Relaxed structures from a DFT study of interstitial H near the interface of Al2O3 on In0.5Ga0.5As(110)

They can include metastable forms and reference structures, such as a clean host or a free molecule. Learned potentials proposed many of the starting structures, and made any amorphous part.

A periodic cell (Al60As54Ga30H5In24O90, net moment 1 μB), relaxed in r2SCAN:
263
Lattice="11.849 0 0 0 12.4576 0 0.4713 -0.3127 30.4117" pbc="T T T"
As 1.642 4.115 0.157
As 1.621 8.219 0.188
As 7.366 8.262 0.178
As 1.626 12.417 0.312
As 7.823 4.151 0.438
Ga 3.083 6.176 0.495
Ga 9.079 1.912 0.641
Ga 8.91 6.46 0.662
Ga 8.938 10.037 0.725
Ga 2.74 10.284 0.796
As 7.736 12.287 0.8
Ga 2.751 2.08 0.856
H 8.542 12.304 2.083
In 0.224 4.115 2.365
In 0.276 8.21 2.435
In 6.118 4.152 2.49
In 6.062 8.196 2.458
In 0.17 12.341 2.494
As 10.488 2.017 2.637
As 4.456 2.103 2.615
As 4.435 6.15 2.586
As 10.442 6.189 2.567
As 4.41 10.242 2.596
As 10.445 10.229 2.647
In 5.844 12.385 2.682
As 1.697 4.097 4.583
As 7.664 4.082 4.618
Ga 9.037 6.162 4.631
As 1.747 8.198 4.615
As 7.634 8.216 4.583
As 1.733 12.377 4.623
Ga 3.067 2.033 4.684
Ga 9.003 1.996 4.65
Ga 3.13 6.133 4.659
Ga 3.075 10.287 4.676
Ga 8.993 10.29 4.653
As 7.605 12.378 4.662
As 10.365 1.984 6.73
In 0.112 4.064 6.668
In 6.067 4.062 6.707
As 4.46 6.127 6.733
As 10.368 6.14 6.719
In 0.113 8.215 6.657
In 6.056 8.203 6.68
As 4.466 10.289 6.713
As 10.37 10.3 6.703
In 0.124 12.377 6.686
As 4.443 2.002 6.751
In 6.042 12.383 6.761
As 1.702 8.211 8.745
Ga 3.073 10.284 8.747
As 1.711 -0.091 8.776
As 7.651 -0.088 8.827
Ga 3.061 1.997 8.812
Ga 9.015 1.983 8.819
As 1.687 4.06 8.779
As 7.65 4.051 8.807
Ga 3.064 6.131 8.766
Ga 9.011 6.132 8.797
As 7.653 8.207 8.768
Ga 9.01 10.291 8.764
As 4.45 6.109 10.81
In 6.044 8.182 10.835
In 11.962 8.2 10.829
As 4.469 10.271 10.777
As 10.36 10.286 10.827
In 6.02 -0.079 10.88
In 11.969 -0.095 10.858
As 4.421 1.982 10.897
As 10.358 1.976 10.924
In 6.046 4.037 10.883
In 11.968 4.044 10.886
As 10.365 6.119 10.885
Ga 3.13 10.251 12.825
Ga 8.908 10.295 12.823
Ga 3.119 6.103 12.871
As 1.75 8.179 12.869
As 7.611 8.18 12.937
As 1.756 12.319 12.916
As 7.577 -0.07 12.99
Ga 3.096 1.964 13.001
Ga 8.96 1.983 12.997
As 1.738 4.036 12.96
As 7.599 4.059 13.01
Ga 8.99 6.117 12.955
As 10.287 10.23 14.809
In 11.943 8.233 14.895
As 4.49 10.272 14.865
In 11.878 12.286 14.873
As 10.441 1.966 15.036
As 4.405 6.109 14.976
As 10.406 6.099 14.999
In 6.019 8.159 15.031
In 6.031 4.02 15.137
In 12.04 4.051 15.075
In 6.056 -0.095 15.17
As 4.416 1.983 15.155
Ga 2.636 6.446 16.671
Ga 2.93 10.273 16.736
As 1.597 -0.077 16.938
Ga 8.967 10.094 16.871
Ga 2.776 2.058 17.04
As 7.941 3.74 17.043
As 7.914 -0.128 17.08
Ga 9.046 5.944 17.054
As 1.319 8.43 17.115
As 7.582 7.984 17.168
As 1.52 4.282 17.324
Ga 9.742 1.814 17.441
H 3.901 10.363 17.961
H 7.146 3.912 18.319
O 3.602 6.659 18.303
O 10.33 10.043 18.269
O 10.945 2.898 18.507
O 3.375 1.482 18.904
O 9.96 5.564 18.87
O 10.422 0.578 18.997
O 4.938 4.084 19.155
Al 11.384 4.536 19.216
Al 10.958 11.411 19.201
Al 2.098 0.167 19.318
Al 3.748 5.312 19.412
O 5.14 9.077 19.5
Al 3.838 7.887 19.554
Al 7.016 8.496 19.579
O 8.042 9.928 19.634
Al 9.751 9.143 19.716
O 0.77 11.244 19.73
O 8.76 7.713 19.894
Al 11.174 1.89 20.028
Al 3.986 2.714 20.014
O 6.255 11.628 19.99
Al 8.932 6.055 20.237
O 3.197 11.295 20.232
O 1.095 1.396 20.297
O 2.735 4.118 20.265
O 2.263 8.408 20.269
Al 4.869 10.633 20.34
O 5.919 2.307 20.412
Al 6.214 4.029 20.402
O 7.278 5.429 20.443
O 0.643 5.691 20.396
O 4.434 6.531 20.538
Al 1.863 10.131 20.515
O 11.297 8.616 20.613
Al 6.294 0.688 20.788
O 10.86 3.631 20.791
O 10.061 10.79 20.752
Al 8.106 11.203 20.786
Al 0.743 7.416 20.942
O 8.034 0.536 21.108
O 6.595 7.975 21.277
Al 1.664 4.692 21.571
Al 5.88 6.354 21.576
O 10.647 1.185 21.69
O 3.54 2.153 21.691
Al 1.843 1.829 21.829
O 5.464 4.528 21.932
O 9.66 5.934 21.887
Al 11.193 9.938 21.976
O 5.219 0.392 22.088
O 1.2 10.009 22.144
O 5.042 10.173 22.088
Al 8.988 1.422 22.254
Al 10.143 4.252 22.288
O 7.769 10.478 22.394
O 1.111 3.241 22.541
O 8.696 3.15 22.635
O 0.805 7.131 22.645
Al 6.522 9.17 22.576
O 2.705 5.388 22.798
O 1.402 0.527 22.973
Al 4.806 1.954 23.023
Al 11.454 0.424 23.073
Al 9.62 7.331 23.099
H 8.086 7.747 23.128
O 5.234 6.636 23.179
O 10.466 8.873 23.186
Al 4.77 11.56 23.246
O 11.028 11.241 23.299
Al 4.399 5.04 23.419
O 8.928 0.433 23.722
O 11.08 4.399 23.745
Al 1.966 9.631 23.699
O 6.444 1.944 23.896
Al 1.98 6.657 23.874
O 2.946 8.199 23.907
Al 7.959 11.37 23.96
Al 7.551 3.304 24.143
O 4.294 3.397 24.065
O 3.215 10.879 24.12
O 4.086 0.724 24.183
O 6.08 8.801 24.235
O 6.263 11.684 24.203
Al 0.433 3.027 24.312
O 11.158 1.574 24.373
Al 2.34 0.58 24.495
Al 4.558 7.657 24.453
Al 10.735 10.024 24.602
O 6.831 4.737 24.708
O 10.009 6.73 24.695
O 0.716 9.713 24.918
O 2.049 2.252 24.976
O 3.711 6.021 24.968
O 8.864 10.26 24.973
Al 9.483 1.287 25.242
Al 11.231 5.423 25.225
Al 5.992 0.652 25.293
O 8.792 2.928 25.366
O 0.928 6.431 25.379
Al 3.693 2.794 25.595
O 12.083 3.893 25.855
Al 6.556 8.538 25.935
O 2.073 -0.198 26.044
O 7.721 0.47 25.978
Al 3.33 11.011 25.95
O 7.49 7.019 26.144
O 4.844 8.172 26.198
Al 6.82 5.32 26.341
Al 9.239 7.027 26.265
O 4.927 11.471 26.328
O 5.019 1.807 26.36
O 10.778 10.304 26.383
Al 3.813 5.616 26.699
O 3.004 3.994 26.754
O 10.247 5.683 26.803
O 2.53 9.719 26.845
Al 0.666 9.952 26.77
Al 8.991 10.11 26.806
O 10.094 1.442 26.886
O 7.141 9.846 26.961
Al 1.198 6.827 27.125
Al 9 3.07 27.167
Al 1.324 3.688 27.229
O 5.382 5.398 27.214
O 9.439 8.388 27.357
O 7.764 4.339 27.504
O 2.909 6.972 27.463
O 12.163 8.283 27.594
Al 3.742 8.578 27.554
Al 7.92 0.353 27.743
Al 5.748 10.75 27.723
Al 1.77 0.337 27.801
O 0.952 1.991 27.805
O 0.781 5.281 27.965
O 0.504 11.48 27.957
O 9.093 11.488 27.993
Al 4.962 1.234 28.107
Al 11.1 1.871 28.247
O 6.281 -0.105 28.321
O 3.388 0.589 28.283
O 8.041 2.01 28.278
O 10.42 3.519 28.338
Al 10.902 5.217 28.374
O 4.724 9.61 28.535
Al 10.696 8.263 28.65
Al 10.74 11.495 28.797
Al 6.952 3.346 28.855
O 5.436 2.589 29.056
O 10.543 6.609 29.389
O 10.711 0.727 29.515
O 10.608 9.829 29.515
H 4.637 5.877 29.776

A periodic cell (Al60As54Ga30H5In24O90, net moment 1 μB), relaxed in r2SCAN:
263
Lattice="11.849 0 0 0 12.4576 0 0.4713 -0.3127 30.4117" pbc="T T T"
As 1.659 4.126 0.138
As 1.615 8.203 0.177
As 7.342 8.252 0.179
As 1.664 12.428 0.253
As 7.789 4.138 0.435
Ga 3.093 6.181 0.509
Ga 9.059 1.909 0.618
Ga 8.882 6.445 0.653
Ga 8.915 10.027 0.716
Ga 2.783 10.268 0.694
Ga 2.784 2.094 0.817
As 7.718 12.281 0.78
H 8.527 12.299 2.06
In 0.227 4.111 2.341
In 0.274 8.207 2.422
In 0.191 12.341 2.439
In 6.11 4.15 2.504
As 10.438 6.183 2.544
In 6.052 8.197 2.466
As 10.491 2.008 2.603
As 4.457 2.098 2.608
As 4.432 6.149 2.606
As 4.399 10.241 2.56
As 10.45 10.235 2.617
In 5.842 12.377 2.679
Ga 9.016 1.991 4.632
As 1.694 4.094 4.571
As 7.675 4.078 4.616
Ga 9.046 6.16 4.619
As 1.742 8.195 4.609
As 7.645 8.217 4.575
Ga 3.071 10.284 4.649
Ga 9.006 10.291 4.638
As 1.73 12.375 4.594
Ga 3.065 2.03 4.672
Ga 3.126 6.13 4.672
As 7.612 12.375 4.652
As 4.449 1.999 6.738
As 10.372 1.981 6.72
In 0.119 4.062 6.664
In 6.076 4.06 6.705
As 4.468 6.126 6.74
As 10.375 6.139 6.712
In 0.121 8.214 6.662
In 6.065 8.204 6.673
As 4.468 10.288 6.691
As 10.378 10.299 6.695
In 0.133 12.375 6.671
In 6.05 12.38 6.753
Ga 3.087 10.284 8.738
As 1.722 -0.091 8.764
As 7.659 -0.089 8.821
Ga 3.074 1.996 8.805
Ga 9.025 1.983 8.814
As 1.699 4.06 8.775
As 7.659 4.051 8.807
Ga 3.078 6.13 8.778
Ga 9.021 6.132 8.792
As 1.715 8.211 8.75
As 7.661 8.207 8.764
Ga 9.02 10.29 8.759
As 4.461 6.11 10.829
In 6.057 8.183 10.837
In 11.981 8.201 10.842
As 4.481 10.273 10.774
As 10.377 10.285 10.822
In 6.037 -0.079 10.881
In 11.986 -0.093 10.853
As 4.437 1.983 10.892
As 10.373 1.977 10.92
In 6.062 4.04 10.89
In 11.984 4.045 10.887
As 10.382 6.121 10.88
Ga 3.14 10.255 12.825
Ga 8.934 10.294 12.825
As 1.768 -0.134 12.916
Ga 3.134 6.106 12.899
As 1.763 8.183 12.892
As 7.631 8.182 12.936
As 7.601 -0.07 12.989
Ga 3.111 1.97 12.996
Ga 8.984 1.986 13.001
As 1.75 4.041 12.966
As 7.625 4.065 13.014
Ga 9.018 6.125 12.957
As 10.304 10.228 14.822
In 11.975 8.243 14.94
As 4.516 10.272 14.855
In 11.896 12.285 14.883
As 10.468 1.972 15.045
As 4.425 6.112 15.009
As 10.432 6.111 15.008
In 6.044 8.159 15.032
As 4.445 1.991 15.14
In 6.063 4.028 15.144
In 12.067 4.06 15.095
In 6.076 -0.093 15.165
Ga 2.677 6.437 16.738
Ga 2.998 10.274 16.756
As 1.647 -0.083 16.929
Ga 8.956 10.103 16.87
Ga 2.813 2.065 17.026
As 7.92 -0.114 17.079
As 7.971 3.761 17.056
Ga 9.075 5.968 17.064
As 7.575 7.991 17.187
As 1.378 8.442 17.157
As 1.55 4.279 17.343
Ga 9.764 1.844 17.446
H 3.993 10.37 17.971
H 7.169 3.93 18.325
O 10.334 10.063 18.266
O 3.623 6.663 18.396
O 10.963 2.935 18.522
O 3.422 1.494 18.879
O 10.025 5.615 18.857
O 10.444 0.613 18.965
O 5.061 4.121 19.246
Al 10.955 11.441 19.186
Al 2.112 0.189 19.298
Al 11.398 4.55 19.264
Al 3.86 5.327 19.493
Al 7.046 8.486 19.638
O 5.175 9.067 19.623
O 8.041 9.935 19.637
Al 3.886 7.874 19.653
Al 9.762 9.163 19.707
O 0.757 11.251 19.734
O 8.775 7.734 19.85
Al 11.185 1.924 20.033
Al 4.054 2.717 19.989
O 6.23 11.628 19.994
Al 9.029 6.105 20.244
O 3.178 11.305 20.229
O 1.116 1.413 20.269
O 2.812 4.126 20.259
O 0.706 5.704 20.419
O 2.296 8.399 20.36
Al 4.844 10.664 20.365
O 5.955 2.314 20.452
Al 6.339 4.023 20.506
O 7.393 5.445 20.495
Al 1.847 10.143 20.523
O 4.57 6.536 20.607
O 11.311 8.614 20.626
O 10.054 10.802 20.743
Al 6.31 0.686 20.796
O 10.852 3.668 20.831
Al 8.093 11.196 20.786
Al 0.778 7.418 20.91
O 8.054 0.506 21.036
O 6.734 7.998 21.416
O 10.675 1.127 21.634
O 3.556 2.121 21.625
Al 1.72 4.652 21.566
Al 5.996 6.361 21.672
Al 1.866 1.801 21.811
O 9.887 6.06 21.817
Al 11.17 10.003 21.969
O 5.259 0.407 22.114
O 5.709 4.531 22.098
O 4.966 10.235 22.138
Al 9.013 1.372 22.176
O 1.173 10.009 22.15
Al 10.003 4.305 22.345
O 8.686 3.049 22.447
O 7.709 10.528 22.413
O 1.16 3.214 22.531
Al 6.423 9.278 22.587
O 2.61 5.527 22.742
O 0.557 7.186 22.713
O 1.388 0.512 22.956
Al 4.785 2 22.971
Al 10.622 7.214 23.011
Al 11.449 0.447 23.061
O 10.361 8.938 23.14
O 5.299 6.675 23.248
O 11.014 11.27 23.315
Al 4.737 11.648 23.322
H 8.433 5.034 23.541
O 8.905 0.45 23.682
O 11.123 4.45 23.708
Al 1.929 9.659 23.715
O 6.455 2.137 23.8
Al 4.828 5 23.752
Al 1.958 6.636 23.897
O 2.889 8.194 23.893
O 4.145 3.387 23.995
Al 7.582 3.643 23.972
Al 7.922 11.417 23.977
O 4.023 0.77 24.125
O 3.146 10.914 24.138
O 6.106 8.841 24.24
O 11.112 1.64 24.303
Al 0.44 3.041 24.272
O 6.244 11.818 24.274
Al 2.304 0.542 24.493
Al 4.517 7.675 24.469
Al 10.673 10.048 24.598
O 10.169 6.815 24.656
O 6.327 4.646 24.852
O 0.654 9.675 24.908
O 1.989 2.208 25.003
O 3.755 6.012 25.009
O 8.812 10.288 24.975
Al 6.174 0.947 25.155
Al 9.43 1.41 25.16
O 8.707 3.052 25.301
Al 11.23 5.375 25.252
O 0.935 6.405 25.391
Al 3.639 2.759 25.546
O 12.071 3.869 25.844
O 7.768 0.592 25.933
Al 6.531 8.537 25.938
O 1.983 -0.232 26.039
O 7.47 6.98 26.034
Al 3.23 10.968 25.984
Al 9.232 7.025 26.149
O 4.814 8.19 26.197
O 5.035 1.81 26.285
Al 6.697 5.353 26.425
O 10.73 10.288 26.379
O 4.829 11.226 26.359
O 3 3.974 26.743
O 10.165 5.643 26.747
O 10.063 1.54 26.803
Al 3.787 5.61 26.754
Al 0.604 9.924 26.777
Al 8.948 10.096 26.802
O 2.447 9.664 26.869
O 7.121 9.805 27.002
Al 8.94 3.108 27.116
Al 1.168 6.824 27.142
Al 1.311 3.668 27.222
O 9.387 8.353 27.294
O 5.332 5.554 27.39
O 7.68 4.342 27.499
O 2.87 6.969 27.48
O 12.093 8.256 27.587
Al 3.713 8.571 27.578
Al 7.887 0.369 27.699
Al 5.698 10.69 27.748
Al 1.712 0.331 27.802
O 0.902 1.991 27.814
O 0.726 5.268 27.94
O 9.054 11.509 27.945
Al 4.944 1.211 28.027
O 0.451 11.462 27.957
O 6.25 -0.122 28.24
O 3.356 0.607 28.176
Al 11.036 1.895 28.204
O 8.015 2.017 28.251
O 10.348 3.535 28.333
Al 10.84 5.215 28.334
Al 10.613 8.244 28.616
O 4.689 9.556 28.626
Al 10.686 11.496 28.773
Al 6.915 3.324 28.86
O 5.4 2.554 29.007
O 10.481 6.596 29.354
O 10.655 0.737 29.465
O 10.533 9.818 29.47
H 4.674 5.886 29.823

A periodic cell (Al60As54Ga30H5In24O90, charge -1), relaxed in r2SCAN:
263
Lattice="11.849 0 0 0 12.4576 0 0.4713 -0.3127 30.4117" pbc="T T T"
As 1.64 4.107 0.157
As 1.62 8.208 0.2
As 7.333 8.261 0.192
As 1.605 12.404 0.325
As 7.792 4.112 0.404
Ga 3.083 6.167 0.498
Ga 9.061 1.883 0.621
Ga 8.867 6.444 0.65
Ga 8.906 10.045 0.726
Ga 2.715 10.278 0.827
As 7.7 12.28 0.801
Ga 2.733 2.066 0.868
H 8.503 12.297 2.086
In 0.215 4.112 2.359
In 0.256 8.203 2.437
In 6.112 4.141 2.483
As 10.418 6.18 2.548
In 6.05 8.198 2.481
In 0.162 12.338 2.512
As 10.474 2.013 2.615
As 4.444 2.101 2.621
As 4.434 6.145 2.587
As 4.399 10.242 2.61
As 10.43 10.229 2.639
In 5.832 12.385 2.707
Ga 9.004 2.004 4.639
As 1.69 4.106 4.579
As 7.662 4.089 4.609
Ga 9.036 6.168 4.629
As 1.735 8.204 4.617
As 7.635 8.224 4.592
As 1.728 12.386 4.636
Ga 3.063 2.043 4.695
Ga 3.125 6.14 4.661
Ga 3.066 10.293 4.691
Ga 8.995 10.298 4.658
As 7.604 12.386 4.671
In 0.128 -0.061 6.706
As 10.369 2.004 6.713
In 0.119 4.083 6.676
In 6.072 4.083 6.71
As 4.463 6.148 6.729
As 10.371 6.157 6.714
In 0.118 8.232 6.676
In 6.062 8.222 6.695
As 4.468 10.307 6.717
As 10.375 10.318 6.707
In 6.049 -0.058 6.779
As 4.449 2.02 6.753
As 1.723 -0.062 8.786
As 7.66 -0.057 8.837
Ga 3.076 2.026 8.824
Ga 9.027 2.015 8.806
As 1.703 4.091 8.776
As 7.659 4.083 8.803
Ga 3.077 6.163 8.774
Ga 9.025 6.162 8.803
As 1.712 8.241 8.759
As 7.666 8.238 8.775
Ga 3.086 10.314 8.761
Ga 9.023 10.322 8.779
As 4.467 6.158 10.812
As 4.489 10.316 10.782
As 10.373 10.325 10.84
In 11.985 -0.054 10.875
In 6.046 -0.04 10.911
As 4.444 2.022 10.9
As 10.376 2.02 10.889
In 6.063 4.083 10.893
In 11.991 4.082 10.891
As 10.389 6.162 10.882
In 6.065 8.227 10.853
In 11.985 8.249 10.861
As 1.776 -0.088 12.927
As 1.776 4.092 12.948
Ga 3.13 6.17 12.876
As 1.773 8.255 12.903
Ga 3.173 10.319 12.851
Ga 8.93 10.352 12.854
As 7.601 -0.015 13.008
Ga 3.127 2.007 13.018
Ga 8.995 2.028 12.97
As 7.621 4.108 13.007
Ga 9.011 6.172 12.956
As 7.628 8.23 12.952
In 11.871 -0.114 14.871
In 11.96 8.331 14.94
As 10.276 10.296 14.865
As 4.594 10.395 14.854
As 10.471 2.044 14.967
In 12.051 4.102 15.038
As 4.403 6.174 14.982
As 10.446 6.18 14.985
As 4.471 2.007 15.15
In 6.029 4.093 15.134
In 6.029 8.225 15.055
In 6.246 0 15.305
Ga 2.63 6.46 16.694
Ga 3.046 10.326 16.723
As 1.636 -0.079 16.914
Ga 8.928 10.293 16.939
Ga 2.814 2.051 17.016
As 7.963 3.862 16.968
Ga 9.044 6.063 17.013
As 1.406 8.503 17.139
As 7.587 8.101 17.185
Ga 9.623 1.784 17.307
As 1.514 4.272 17.297
As 7.814 0.005 17.435
H 4.023 10.452 17.957
H 7.205 3.999 18.268
O 3.616 6.655 18.321
O 10.33 10.019 18.306
O 10.862 2.848 18.423
O 10.007 5.588 18.818
O 3.427 1.454 18.887
O 10.465 0.514 19.012
O 5.091 4.062 19.116
Al 11.359 4.471 19.104
Al 10.981 11.374 19.228
Al 2.116 0.139 19.28
Al 3.927 5.304 19.373
Al 3.893 7.855 19.586
O 5.191 9.038 19.556
Al 7.055 8.475 19.655
Al 9.756 9.122 19.746
O 0.795 11.192 19.741
O 8.774 7.678 19.839
O 8.072 9.898 19.763
Al 11.155 1.857 19.95
Al 4.084 2.695 19.957
O 2.85 4.114 20.122
O 6.284 11.572 20.074
O 1.105 1.379 20.227
Al 9.034 6.05 20.229
O 3.202 11.264 20.223
O 2.31 8.351 20.348
Al 4.872 10.617 20.314
O 5.968 2.291 20.432
Al 6.315 4.008 20.418
O 0.705 5.686 20.353
O 7.403 5.395 20.523
O 4.657 6.524 20.471
Al 1.885 10.095 20.539
O 10.833 3.622 20.712
O 11.295 8.547 20.673
Al 6.308 0.66 20.803
O 10.098 10.774 20.793
Al 0.784 7.371 20.916
Al 8.127 11.198 20.882
O 8.038 0.527 21.172
Al 1.77 4.667 21.41
O 6.75 7.996 21.438
O 3.566 2.209 21.645
Al 6.009 6.35 21.628
O 10.667 1.192 21.663
Al 1.877 1.838 21.732
O 5.521 4.518 21.916
O 9.813 5.968 21.858
O 5.141 0.383 22.041
Al 11.193 9.97 22
O 4.966 10.148 22.065
Al 10.16 4.227 22.241
O 1.188 9.941 22.159
Al 9.024 1.412 22.265
O 1.143 3.274 22.371
O 2.793 5.568 22.5
O 7.769 10.575 22.518
O 8.707 3.139 22.613
Al 6.488 9.32 22.608
O 0.538 7.003 22.705
O 1.483 0.536 22.897
Al 11.543 0.459 23.003
Al 4.794 1.947 22.994
Al 10.614 7.158 23.024
O 5.247 6.595 23.193
O 10.43 8.903 23.196
Al 4.661 11.548 23.179
Al 4.362 5.032 23.294
O 11.072 11.292 23.318
O 11.029 4.43 23.731
Al 1.919 9.561 23.734
O 9.014 0.538 23.82
O 6.404 1.905 23.864
Al 1.916 6.384 23.948
O 2.805 8.069 23.856
O 4.268 3.416 24.017
Al 7.538 3.238 24.114
O 3.191 10.783 24.11
O 4.037 0.696 24.161
Al 0.635 3.3 24.228
H 1.545 4.722 24.237
O 6.08 8.746 24.203
O 6.115 11.622 24.15
Al 7.871 11.569 24.2
O 11.381 1.695 24.255
Al 4.468 7.63 24.383
Al 2.288 0.671 24.488
O 10.05 6.741 24.633
Al 10.675 10.082 24.614
O 6.87 4.69 24.68
O 3.603 5.973 24.901
O 0.652 9.698 24.933
O 2.072 2.32 24.977
O 8.833 10.308 24.987
Al 9.849 1.511 25.11
Al 5.752 0.531 25.299
O 8.813 2.919 25.337
Al 11.186 5.371 25.287
O 0.792 6.512 25.483
Al 3.678 2.887 25.589
O 7.458 0.219 25.909
O 11.937 3.829 25.915
Al 6.482 8.498 25.907
Al 3.241 11.008 25.908
O 2.004 -0.179 25.994
O 7.455 7.001 26.081
O 4.75 8.156 26.128
Al 9.206 7.042 26.161
Al 6.796 5.296 26.291
O 4.827 11.495 26.32
O 4.917 1.81 26.353
O 10.729 10.313 26.412
Al 3.739 5.641 26.652
O 10.106 1.404 26.82
O 2.935 4.032 26.771
O 10.116 5.662 26.781
O 2.466 9.725 26.832
Al 0.605 9.936 26.784
Al 8.923 10.096 26.792
O 7.06 9.812 26.934
Al 8.936 3.038 27.128
O 5.325 5.413 27.102
Al 1.252 3.694 27.23
Al 1.118 6.839 27.195
O 9.381 8.373 27.304
O 7.687 4.292 27.481
O 2.847 6.971 27.462
Al 3.676 8.572 27.512
Al 7.797 0.288 27.637
O 12.108 8.307 27.662
Al 5.676 10.735 27.694
Al 1.711 0.341 27.765
O 0.91 1.993 27.816
O 0.681 5.275 27.994
O 0.461 11.487 27.95
O 9.004 11.48 27.965
Al 4.883 1.215 28.102
O 7.966 1.941 28.166
Al 11.052 1.864 28.221
O 6.188 -0.132 28.328
O 3.318 0.558 28.28
O 10.326 3.491 28.321
Al 10.788 5.2 28.348
O 4.672 9.579 28.491
Al 10.596 8.261 28.636
Al 10.665 11.49 28.738
Al 6.913 3.283 28.826
O 5.386 2.562 29.047
O 10.454 6.601 29.364
O 10.648 0.716 29.477
O 10.522 9.835 29.488
H 4.63 5.867 29.77
